Relaxed structures from a DFT study of an O vacancy near the interface of Al2O3 on Ga-terminated GaAs(001)

They can include metastable forms and reference structures, such as a clean host or a free molecule. Learned potentials proposed many of the starting structures, and made any amorphous part.

A periodic cell (Al56As48Ga56H2O94, charge +1, net moment 1 μB), relaxed in r2SCAN:
256
Lattice="11.3358 0 0 0 11.3358 0 -0.0466 0.1965 31.2178" pbc="T T T"
Ga 8.159 2.741 0.25
O 1.801 4.145 0.223
Ga 8.652 8.709 0.164
Ga 2.564 8.814 0.236
Ga 5.789 5.463 0.308
Ga 0.111 11.249 0.319
Ga 5.264 0.484 0.514
Ga 2.865 2.924 0.99
As 9.799 4.294 1.374
As 7.044 7.253 1.448
As 1.254 7.146 1.47
As 4.091 10.057 1.698
As 9.883 10.057 1.744
As 1.329 1.346 1.893
As 6.972 1.465 1.877
As 4.377 4.442 1.972
Ga 8.444 5.74 2.91
Ga 11.209 2.963 2.991
Ga 2.689 5.846 3.041
Ga 11.295 8.532 3.05
Ga 5.598 8.598 2.989
Ga 8.446 0.041 3.206
Ga 5.707 2.963 3.344
Ga 2.773 11.355 3.286
As 1.325 4.344 4.442
As 9.844 7.121 4.432
As 9.845 1.56 4.507
As 4.162 7.226 4.458
As 6.992 9.946 4.519
As 4.2 1.503 4.606
As 7.137 4.435 4.571
As 1.32 9.927 4.575
Ga 11.26 0.097 5.911
Ga 2.737 2.944 5.934
Ga 11.266 5.746 5.896
Ga 5.591 5.804 5.894
Ga 8.444 8.531 5.903
Ga 5.622 0.068 5.976
Ga 8.478 2.952 5.976
Ga 2.785 8.578 5.969
As 1.341 1.496 7.348
As 4.192 4.364 7.315
As 1.352 7.153 7.342
As 9.853 9.992 7.31
As 7.043 1.517 7.353
As 9.888 4.349 7.374
As 7.012 7.169 7.356
As 4.193 9.998 7.376
Ga 8.463 0.079 8.742
Ga 5.599 2.935 8.749
Ga 2.769 0.079 8.774
Ga 11.272 2.909 8.778
Ga 8.434 5.744 8.769
Ga 2.785 5.761 8.754
Ga 5.618 8.596 8.786
Ga 11.285 8.6 8.753
As 1.374 4.329 10.144
As 4.2 1.498 10.162
As 9.858 1.478 10.194
As 7.021 4.328 10.199
As 4.184 7.188 10.191
As 9.854 7.182 10.157
As 1.364 9.999 10.215
As 7.056 10.02 10.167
Ga 11.3 5.763 11.529
Ga 5.647 0.098 11.574
Ga 11.289 0.094 11.635
Ga 2.753 2.894 11.551
Ga 8.413 2.865 11.616
Ga 5.61 5.783 11.595
Ga 8.458 8.602 11.588
Ga 2.79 8.589 11.662
As 4.156 4.319 12.922
As 9.91 4.308 12.914
As 1.377 1.527 13.046
As 1.336 7.125 13.028
As 7.012 7.239 13.01
As 4.267 10.049 13.023
As 9.883 9.982 13.039
As 6.994 1.469 13.093
Ga 8.492 5.742 14.231
Ga 2.886 0.161 14.427
Ga 5.488 2.952 14.406
Ga 11.282 2.978 14.443
Ga 2.755 5.645 14.388
Ga -0.006 8.6 14.47
Ga 5.627 8.651 14.529
Ga 8.441 11.332 14.479
As 7.01 4.426 15.589
As 4.131 7.1 15.729
As 9.88 1.486 15.803
As 9.841 7.065 15.773
As 1.612 9.949 15.783
As 4.103 1.653 15.993
As 1.368 4.314 15.977
As 7.113 9.971 16.073
Ga 8.181 2.831 16.904
Ga 0.226 0.171 16.97
Ga 5.696 5.843 17.063
Ga 5.752 0.348 17.214
Ga 0.117 5.991 17.272
Ga 8.302 8.073 17.346
Ga 2.792 8.298 17.379
Ga 2.363 2.706 17.638
O 6.929 1.736 17.898
O 6.688 7.273 17.902
O 1.018 7.613 17.883
H 4.997 4.893 18.091
O 1.26 1.251 18.2
O 11.088 10.448 18.416
O 8.588 3.675 18.469
O 4.205 8.362 18.643
O 4.688 11.109 18.639
O 9.582 8.027 18.799
Al -0.024 8.748 18.803
O 11.151 5.077 18.87
O 2.767 3.798 19.163
O 2.057 9.968 19.421
Al 7.46 2.402 19.519
Al 5.927 7.717 19.53
Al 1.018 11.37 19.597
Al 9.889 3.88 19.693
Al 3.71 9.609 19.817
Al 1.217 4.724 20.009
Al 5.197 0.547 20.075
O 6.277 3.739 20.098
Al 4.38 3.743 20.168
O 6.893 0.67 20.31
O 9.056 2.289 20.326
O 0.248 3.154 20.329
O 5.197 6.226 20.297
O 1.996 6.404 20.343
O 7.482 6.98 20.316
Al 9.024 7.702 20.516
O 6.11 9.281 20.507
O 0.01 8.512 20.595
O 4.359 2.011 20.662
Al 7.009 5.327 20.757
O 10.883 11.284 20.791
O 8.933 4.911 20.87
O 1.809 0.954 21.044
Al 3.624 6.559 21.062
O 8.804 9.376 21.077
O 3.781 8.36 21.196
Al 7.382 10.463 21.218
O 4.206 10.861 21.189
Al 9.729 1.137 21.365
Al 0.673 7.023 21.413
O 3.575 4.638 21.463
O 0.253 5.275 21.592
Al 10.462 9.771 21.573
Al 0.894 2.305 21.703
Al 3.377 1.043 21.793
O 9.873 7.144 22.075
O 8.549 0.257 22.234
Al 5.013 9.253 22.208
Al 9.925 5.284 22.36
O 6.663 5.212 22.526
O 10.757 1.878 22.626
O 2.144 2.863 22.855
O 6.487 10.29 22.855
O 3.568 6.549 23.006
O 1.07 7.658 23.021
O 6.015 7.84 23.135
Al 3.073 4.545 23.164
O 6.62 2.176 23.295
O 8.994 3.879 23.33
O 10.772 9.691 23.312
O 3.975 0.841 23.445
Al 5.396 6.175 23.427
Al 7.214 3.841 23.512
O 3.732 9.408 23.598
Al 7.671 0.324 23.76
Al 10.644 7.607 23.796
Al 2.649 7.942 23.794
Al 9.823 2.484 24.004
O 4.647 4.579 24.015
O 10.645 5.816 23.994
Al 7.151 8.87 24.099
O 1.498 0.714 24.27
Al 5.329 1.57 24.285
Al 0.376 10.7 24.447
Al 3.071 10.879 24.448
Al 1.521 2.607 24.617
O 1.985 4.491 24.614
O 8.268 10.191 24.579
O 8.766 7.811 24.682
O 8.757 1.389 24.82
O 11.142 3.088 24.981
O 1.745 9.696 24.989
O 6.422 0.468 25.195
O 6.855 4.354 25.172
Al 10.915 4.825 25.371
O 2.342 7.222 25.491
Al 9.502 9.382 25.501
O 4.71 2.548 25.596
O 11.011 8.157 25.563
O 6.122 8.981 25.639
Al 5.133 4.261 25.736
O 10.626 10.78 25.818
O 3.97 11.351 25.933
Al 2.237 5.513 26.048
Al 1.317 8.491 26.226
O 9.431 5.168 26.305
Al 5.87 7.37 26.33
Al 7.81 1.126 26.398
O 2.026 2.316 26.378
Al 5.653 10.538 26.401
Al 8.972 7.118 26.486
Al 3.654 1.641 26.627
O 3.785 4.975 26.624
Al 7.709 4.591 26.729
O 0.619 5.263 26.759
O 7.329 6.514 26.793
O 7.913 2.773 26.976
O 8.872 8.922 27.089
Al 10.549 11.105 27.543
O 5.964 4.492 27.648
O 4.617 7.281 27.553
O 6.718 11.489 27.596
O 2.072 9.05 27.746
O 9.102 0.719 27.777
Al 0.847 2.324 27.775
O 4.819 9.863 27.871
O 0.704 0.577 28.023
O 10.656 3.191 27.987
O 9.926 6.929 27.998
Al 10.432 5.204 28.061
O 4.315 1.65 28.236
Al 4.425 5.611 28.255
Al 9 2.632 28.382
Al 3.717 8.565 28.379
O 10.996 9.713 28.502
O 8.511 4.516 28.618
Al 9.64 8.564 28.767
Al 4.771 11.298 28.843
Al 1.393 10.356 28.937
O 2.875 5.516 28.975
O 1.857 2.876 29.111
Al 6.84 4.752 29.212
Al 7.672 11.458 29.219
O 2.981 11.296 29.338
Al 3.1 1.73 29.562
O 0.041 5.334 29.595
O 5.58 5.917 29.678
O 8.413 9.852 29.703
O 8.262 1.859 29.843
Al 1.678 4.62 29.772
O 3.513 8.492 30.058
O 6 11.454 30.093
H 10.764 0.942 30.385
O 9.775 7.744 30.466
O 1.143 10.118 30.712
O 6.872 4.183 30.867
O 3.946 1.99 31.056
Ga 10.828 6.277 31.149

A periodic cell (Al56As48Ga56H2O94, charge +1, net moment 1 μB), relaxed in r2SCAN:
256
Lattice="11.3358 0 0 0 11.3358 0 -0.0466 0.1965 31.2178" pbc="T T T"
Ga 8.666 8.717 0.17
Ga 2.57 8.826 0.227
Ga 8.173 2.766 0.291
Ga 0.117 11.284 0.294
Ga 5.702 5.479 0.368
Ga 5.274 0.506 0.493
Ga 2.949 3.064 0.855
As 9.822 4.328 1.382
As 7.024 7.285 1.444
As 1.263 7.166 1.484
As 4.087 10.094 1.68
As 9.9 10.086 1.738
As 1.353 1.497 1.769
As 6.965 1.479 1.893
As 4.38 4.458 2.087
Ga 8.44 5.782 2.902
Ga 11.217 3.002 3
Ga 5.595 8.64 2.987
Ga 2.681 5.882 3.089
Ga 11.294 8.559 3.053
Ga 2.753 0.119 3.206
Ga 8.45 0.059 3.204
Ga 5.724 2.958 3.397
As 9.835 7.155 4.439
As 9.849 1.587 4.502
As 1.311 4.376 4.473
As 4.161 7.276 4.474
As 1.324 10.003 4.532
As 6.989 9.976 4.527
As 4.18 1.519 4.619
As 7.15 4.469 4.582
Ga 11.256 0.125 5.912
Ga 5.586 5.833 5.902
Ga 11.247 5.78 5.913
Ga 8.431 8.558 5.912
Ga 5.608 0.087 5.985
Ga 2.728 2.969 5.95
Ga 8.486 2.982 5.983
Ga 2.771 8.645 5.956
As 4.179 4.393 7.324
As 1.339 7.202 7.335
As 9.842 10.021 7.314
As 1.329 1.522 7.363
As 7.032 1.546 7.352
As 9.88 4.377 7.397
As 7.001 7.196 7.37
As 4.181 10.03 7.396
Ga 8.445 0.104 8.748
Ga 2.755 0.11 8.793
Ga 11.26 2.931 8.798
Ga 5.585 2.959 8.755
Ga 2.763 5.795 8.754
Ga 8.416 5.767 8.786
Ga 5.597 8.615 8.801
Ga 11.264 8.625 8.763
As 4.182 1.533 10.184
As 9.84 1.497 10.207
As 7 4.349 10.211
As 1.351 4.365 10.16
As 4.164 7.203 10.205
As 9.831 7.207 10.177
As 1.347 10.018 10.222
As 7.035 10.045 10.179
Ga 5.621 0.116 11.591
Ga 11.27 0.104 11.644
Ga 2.736 2.94 11.573
Ga 8.389 2.882 11.623
Ga 5.59 5.797 11.614
Ga 11.265 5.781 11.559
Ga 8.422 8.619 11.609
Ga 2.759 8.598 11.67
As 9.854 4.331 12.944
As 1.357 1.547 13.043
As 4.134 4.362 12.967
As 6.975 7.252 13.043
As 4.24 10.046 13.027
As 9.864 9.986 13.049
As 6.974 1.489 13.107
As 1.31 7.138 13.052
Ga 8.433 5.754 14.29
Ga 2.846 0.147 14.413
Ga 5.463 2.962 14.424
Ga 11.254 2.991 14.433
Ga 2.75 5.711 14.449
Ga 11.284 8.588 14.498
Ga 8.428 11.343 14.473
Ga 5.556 8.635 14.565
As 6.914 4.466 15.67
As 9.849 1.505 15.807
As 9.83 7.025 15.837
As 1.559 9.959 15.778
As 4.013 7.213 15.881
As 4.103 1.602 15.974
As 1.354 4.3 15.954
As 7.11 9.954 16.052
Ga 8.182 2.885 16.903
Ga 0.193 0.175 16.967
Ga 5.601 5.924 17.144
Ga 5.796 0.338 17.187
Ga 0.16 5.941 17.337
Ga 8.238 8.056 17.35
Ga 2.373 2.655 17.549
Ga 2.663 8.491 17.645
O 6.954 1.736 17.892
O 0.924 7.638 17.906
O 6.666 7.276 17.998
O 1.263 1.218 18.187
H 4.991 5.107 18.363
O 11.147 10.398 18.427
O 8.682 3.663 18.488
O 4.804 11.072 18.66
O 9.475 8.018 18.849
O 4.241 8.189 18.824
Al 11.155 8.693 18.815
O 11.291 5.016 18.938
O 2.862 3.752 18.977
O 2.279 9.96 19.2
Al 7.551 2.346 19.496
Al 1.093 11.283 19.551
Al 10.08 3.771 19.66
Al 5.93 7.618 19.669
Al 3.927 9.663 19.81
Al 5.261 0.632 20.056
O 6.361 3.725 20.075
Al 4.323 3.765 20.104
Al 1.418 4.697 20.149
O 6.956 0.662 20.308
O 9.162 2.204 20.267
O 1.862 6.562 20.286
O 7.496 6.794 20.333
O 0.371 3.113 20.375
O 6.113 9.228 20.524
Al 8.981 7.657 20.563
O -0.005 8.556 20.601
O 4.388 2.061 20.664
Al 7.392 5.08 20.736
O 5.096 6.341 20.823
O 10.922 11.238 20.784
O 9.165 4.776 20.876
O 1.866 0.857 21.038
Al 3.404 6.839 21.043
O 3.133 4.579 21.221
O 8.773 9.305 21.168
Al 7.37 10.438 21.249
O 4.324 10.925 21.172
O 3.667 8.562 21.272
Al 9.769 1.079 21.373
Al 0.567 7.028 21.46
Al 10.448 9.766 21.616
Al 0.935 2.198 21.733
O 0.425 5.218 21.746
Al 3.428 1.034 21.785
O 9.953 7.043 22.022
O 8.576 0.213 22.24
Al 4.978 9.292 22.293
O 6.926 5.131 22.446
Al 10.065 5.18 22.417
O 10.792 1.787 22.649
Al 5.425 6.147 22.723
O 2.126 2.837 22.881
O 3.382 6.544 22.896
O 6.469 10.303 22.872
Al 2.897 4.62 23.036
O 6.018 7.83 23.039
O 1.009 7.682 23.068
O 6.67 2.094 23.266
O 9.085 3.791 23.344
O 10.757 9.714 23.348
O 3.98 0.77 23.426
Al 7.309 3.756 23.481
O 4.669 4.552 23.451
O 3.73 9.373 23.691
Al 7.695 0.305 23.778
Al 10.645 7.577 23.874
Al 2.606 7.899 23.871
Al 9.898 2.404 24.046
O 10.638 5.788 24.051
Al 7.143 8.818 24.09
Al 5.341 1.502 24.237
O 1.514 0.708 24.33
Al 0.374 10.697 24.494
Al 3.055 10.866 24.492
O 8.253 10.15 24.575
Al 1.588 2.647 24.659
O 2.137 4.463 24.707
O 8.779 7.779 24.666
O 8.776 1.363 24.855
O 11.187 3.08 25.003
O 1.733 9.685 25.043
O 6.781 4.258 25.09
O 6.437 0.473 25.22
Al 5.014 4.32 25.155
O 4.594 2.609 25.375
Al 10.851 4.795 25.442
Al 9.491 9.361 25.52
O 2.307 7.183 25.568
O 11 8.165 25.603
O 6.093 8.955 25.595
O 10.592 10.781 25.843
O 4.004 11.391 25.932
Al 5.727 7.289 26.166
O 9.33 5.115 26.334
O 4.106 5.16 26.324
Al 2.316 5.476 26.302
Al 1.306 8.47 26.277
Al 7.798 1.132 26.432
O 2.051 2.335 26.424
Al 5.657 10.5 26.389
Al 8.866 7.078 26.499
Al 3.703 1.707 26.582
Al 7.545 4.556 26.697
O 7.218 6.463 26.681
O 0.555 5.226 26.786
O 7.907 2.778 27.008
O 8.82 8.892 27.088
O 4.666 7.296 27.581
Al 10.525 11.093 27.569
O 6.671 11.501 27.622
O 9.061 0.688 27.818
Al 0.834 2.299 27.778
O 6.053 4.463 27.818
O 2.088 9.053 27.773
O 4.821 9.868 27.867
O 0.69 0.558 28.027
O 10.641 3.152 28.008
O 9.828 6.896 28.013
Al 10.345 5.173 28.104
Al 4.556 5.561 28.108
O 4.356 1.716 28.192
O 2.753 5.4 28.263
Al 8.976 2.665 28.434
Al 3.748 8.564 28.39
O 10.991 9.683 28.493
O 8.576 4.5 28.776
Al 9.617 8.55 28.76
Al 4.847 11.354 28.769
Al 1.419 10.37 28.92
O 1.85 2.868 29.105
Al 7.688 11.464 29.235
Al 6.874 4.781 29.333
O 3.029 11.325 29.29
Al 3.138 1.75 29.522
Al 1.743 4.682 29.509
O 0.086 5.353 29.576
O 5.435 5.833 29.743
O 8.414 9.846 29.709
O 8.252 1.867 29.886
O 3.472 8.4 30.059
O 6.013 11.469 30.091
H 10.728 0.927 30.35
O 9.791 7.747 30.473
O 1.173 10.162 30.698
O 3.99 2.026 31.017
O 6.899 4.26 30.994
O 2.317 4.65 31.095
Ga 10.865 6.297 31.135

A periodic cell (Al56As48Ga56H2O94, charge +2), relaxed in r2SCAN:
256
Lattice="11.3358 0 0 0 11.3358 0 -0.0466 0.1965 31.2178" pbc="T T T"
Ga 8.67 8.701 0.193
Ga 2.581 8.828 0.218
Ga 8.199 2.752 0.31
Ga 0.131 11.283 0.274
Ga 5.731 5.456 0.357
Ga 5.304 0.502 0.502
Ga 2.994 3.086 0.842
As 9.843 4.322 1.379
As 7.034 7.269 1.444
As 1.29 7.163 1.478
As 1.379 1.509 1.728
As 4.101 10.09 1.668
As 9.925 10.083 1.726
As 6.992 1.463 1.904
As 4.417 4.459 2.097
Ga 8.459 5.776 2.907
Ga 11.239 2.99 2.994
Ga 5.605 8.631 2.986
Ga 2.706 5.875 3.096
Ga 11.313 8.553 3.053
Ga 8.474 0.043 3.212
Ga 2.765 0.124 3.188
Ga 5.745 2.945 3.407
As 9.854 7.148 4.434
As 9.871 1.577 4.496
As 1.329 4.365 4.466
As 4.178 7.271 4.475
As 1.342 10.003 4.519
As 7.004 9.962 4.522
As 4.192 1.508 4.614
As 7.172 4.459 4.582
Ga 11.272 0.114 5.911
Ga 2.74 2.957 5.949
Ga 5.602 5.822 5.902
Ga 11.262 5.767 5.91
Ga 8.444 8.545 5.913
Ga 5.62 0.073 5.981
Ga 8.505 2.969 5.982
Ga 2.783 8.64 5.952
As 7.045 1.533 7.344
As 4.191 4.381 7.318
As 1.352 7.192 7.327
As 9.855 10.01 7.308
As 1.341 1.51 7.36
As 9.895 4.365 7.393
As 7.014 7.183 7.368
As 4.193 10.016 7.391
Ga 8.454 0.089 8.744
Ga 5.594 2.943 8.749
Ga 2.772 5.781 8.749
Ga 2.763 0.093 8.788
Ga 11.27 2.916 8.796
Ga 8.426 5.751 8.782
Ga 5.608 8.601 8.8
Ga 11.274 8.611 8.757
As 4.191 1.514 10.174
As 9.846 1.482 10.204
As 1.361 4.348 10.157
As 7.008 4.333 10.203
As 4.171 7.189 10.2
As 9.841 7.192 10.169
As 1.353 10.004 10.218
As 7.045 10.03 10.178
Ga 5.626 0.1 11.586
Ga 11.272 0.086 11.64
Ga 2.74 2.91 11.563
Ga 8.391 2.865 11.618
Ga 5.593 5.778 11.604
Ga 11.269 5.764 11.551
Ga 8.435 8.601 11.603
Ga 2.763 8.582 11.664
As 9.857 4.314 12.936
As 1.357 1.525 13.044
As 4.14 4.329 12.951
As 1.311 7.123 13.046
As 6.984 7.23 13.031
As 4.241 10.033 13.024
As 6.973 1.475 13.105
As 9.869 9.969 13.052
Ga 8.438 5.733 14.283
Ga 2.847 0.129 14.418
Ga 5.46 2.941 14.426
Ga 11.247 2.97 14.427
Ga 2.732 5.657 14.413
Ga 5.578 8.626 14.539
Ga 11.289 8.571 14.501
Ga 8.425 11.329 14.467
As 6.927 4.435 15.67
As 9.849 1.482 15.805
As 9.818 7.016 15.833
As 4.057 7.133 15.807
As 1.569 9.938 15.797
As 4.084 1.597 15.984
As 1.336 4.288 15.951
As 7.101 9.945 16.049
Ga 8.172 2.842 16.911
Ga 0.182 0.153 16.979
Ga 5.625 5.893 17.138
Ga 5.757 0.307 17.185
Ga 0.131 5.927 17.331
Ga 8.24 8.061 17.349
Ga 2.704 8.337 17.5
Ga 2.337 2.651 17.553
O 6.93 1.7 17.903
O 0.938 7.614 17.893
O 6.637 7.3 17.984
O 1.213 1.236 18.205
H 4.985 5.11 18.366
O 11.075 10.415 18.439
O 8.647 3.637 18.502
O 4.748 11.026 18.655
O 9.497 8.01 18.834
O 4.162 8.193 18.808
Al 11.201 8.707 18.814
O 11.265 4.991 18.93
O 2.82 3.744 19
O 2.145 9.997 19.308
Al 7.515 2.317 19.502
Al 5.903 7.626 19.649
Al 1.016 11.324 19.586
Al 10.053 3.752 19.662
Al 3.778 9.647 19.798
Al 5.227 0.577 20.043
Al 4.296 3.73 20.102
O 6.328 3.708 20.075
Al 1.385 4.681 20.137
O 6.918 0.62 20.318
O 9.116 2.195 20.297
O 1.822 6.535 20.281
O 7.48 6.781 20.303
O 0.332 3.112 20.399
Al 8.972 7.646 20.532
O 4.362 2.02 20.646
O 11.3 8.536 20.609
O 6.087 9.184 20.572
Al 7.394 5.061 20.69
O 5.064 6.37 20.807
O 10.876 11.234 20.818
O 9.159 4.774 20.875
Al 3.357 6.818 21.036
O 1.813 0.889 21.082
O 3.155 4.58 21.243
O 8.743 9.287 21.162
O 4.284 10.89 21.181
O 3.603 8.542 21.272
Al 7.335 10.402 21.259
Al 9.721 1.071 21.403
Al 0.543 7.02 21.467
Al 10.414 9.744 21.612
Al 3.398 1.001 21.763
Al 0.896 2.228 21.774
O 0.41 5.215 21.77
O 9.916 7.04 22.027
O 8.523 0.193 22.259
Al 4.91 9.28 22.279
O 6.911 5.138 22.4
Al 10.046 5.19 22.423
Al 5.411 6.131 22.63
O 10.746 1.787 22.673
O 2.075 2.895 22.92
O 3.305 6.548 22.896
O 6.422 10.253 22.894
Al 2.881 4.655 23.059
O 0.954 7.706 23.078
O 6.636 2.147 23.249
O 5.907 7.774 23.15
O 3.92 0.808 23.429
O 9.07 3.82 23.353
O 10.68 9.679 23.364
Al 7.298 3.795 23.467
O 4.673 4.633 23.496
O 3.648 9.399 23.695
Al 7.653 0.317 23.786
Al 10.575 7.622 23.838
Al 2.547 7.911 23.87
Al 9.874 2.436 24.062
O 10.625 5.825 24.069
Al 7.056 8.822 24.095
Al 5.291 1.571 24.197
O 1.438 0.708 24.337
Al 0.277 10.703 24.501
Al 2.967 10.885 24.496
O 8.724 7.793 24.632
O 8.171 10.17 24.621
Al 1.575 2.655 24.671
O 8.751 1.373 24.847
O 2.13 4.496 24.754
O 11.185 3.086 25.007
O 6.804 4.335 25.081
O 1.623 9.699 25.079
O 6.379 0.542 25.191
Al 5.043 4.358 25.19
O 4.579 2.661 25.385
Al 10.973 4.811 25.424
O 2.244 7.229 25.577
Al 9.352 9.343 25.569
O 10.85 8.113 25.692
O 6.103 9.03 25.659
O 10.49 10.737 25.864
O 3.942 11.421 25.926
O 4.199 5.388 26.24
O 9.43 5.09 26.319
Al 2.381 5.544 26.308
Al 1.221 8.481 26.318
Al 5.592 10.616 26.332
Al 7.799 1.158 26.425
O 2.048 2.336 26.421
Al 9.083 6.954 26.403
Al 3.698 1.736 26.587
Al 7.601 4.57 26.693
O 7.383 6.449 26.708
O 0.62 5.228 26.82
O 7.947 2.798 26.994
Al 6.54 7.94 26.972
O 8.477 8.736 27.114
O 6.682 0.197 27.591
Al 10.536 11.119 27.578
O 5.01 7.438 27.729
O 9.065 0.694 27.82
Al 0.86 2.309 27.794
O 6.093 4.477 27.776
O 2.119 9.056 27.77
O 4.856 9.92 27.846
O 0.709 0.553 28.022
O 10.671 3.151 28.027
Al 4.693 5.673 28.024
O 9.925 6.908 27.992
Al 10.427 5.164 28.115
O 4.392 1.747 28.178
O 2.87 5.503 28.216
Al 9.001 2.678 28.438
Al 3.801 8.591 28.383
O 10.942 9.633 28.386
O 8.608 4.51 28.758
Al 9.606 8.504 28.803
Al 4.879 11.396 28.774
Al 1.477 10.386 28.903
O 1.914 2.92 29.065
Al 7.714 11.479 29.236
Al 6.898 4.735 29.326
O 3.056 11.365 29.269
Al 3.182 1.795 29.523
Al 1.852 4.75 29.464
O 0.17 5.369 29.574
O 5.512 5.83 29.726
O 8.413 9.822 29.687
O 8.274 1.871 29.88
O 3.503 8.44 30.043
O 6.048 11.475 30.083
H 10.732 0.899 30.313
O 9.786 7.719 30.477
O 1.172 10.149 30.651
O 4.039 2.032 31.012
O 6.909 4.212 30.983
O 2.468 4.679 31.029
Ga 10.904 6.28 31.148
